Computed values

Q: What does TPSS give for tetragonal Pb₂ZrSnO₆ (P4mm) (at 7.5 GPa)?
A: The calculated minimum direct band gap is 2.764 eV.